Computed values

Task: estimate the LDA result for bilayer 1T-SnS2 with antiparallel AbC–CbA stacking order (under a normal load of 4 GPa, stacking sequence read from the bottom, uppercase = anion) (remark: not checked against measurements).
Answer: energy (enthalpy) relative to AbC AcB stacking 307.99 meV per unit cell and interlayer spacing between the facing atomic planes 3.201 Å

Task: estimate the HSE06-D3(BJ) on r2SCAN+rVV10 geometries result for an antiparallel PtS2 homobilayer with an interlayer registry midway between AbC AcB and AbC BaC (under a normal load of 4 GPa, stacking sequence read from the bottom, uppercase = anion) (remark: not checked against measurements; sensitive to the layer spacing, which this method didn't relax).
Answer: energy (enthalpy) relative to AbC AcB stacking 67.19 meV per unit cell

Task: estimate the LDA result for an antiparallel bilayer of ZrSe2 midway between AbC AcB and AbC BaC stacking (under a vertical pressure of 2 GPa, sites lettered from the bottom, anions in capitals) (remark: not checked against measurements; rough, as the gap is nearly or fully closed).
Answer: energy (enthalpy) relative to AbC AcB stacking 23.28 meV per unit cell and interlayer spacing between the facing atomic planes 2.812 Å

Task: estimate the optB86b-vdW result for bilayer 1T-HfSe2 with antiparallel AbC–CbA stacking order (under a normal load of 1 GPa, stacking sequence read from the bottom, uppercase = anion) (remark: not checked against measurements; sensitive to the choice of valence shells).
Answer: energy (enthalpy) relative to AbC AcB stacking 105.05 meV per unit cell and interlayer spacing between the facing atomic planes 3.467 Å